DFT results

Ti$_{4}$TaN$_{4}$(100) surface (space group I4/m), slab thickness = 13.3 Å
functional: GGA-PBEsol
E$_{surf}$: 2.55 J m-2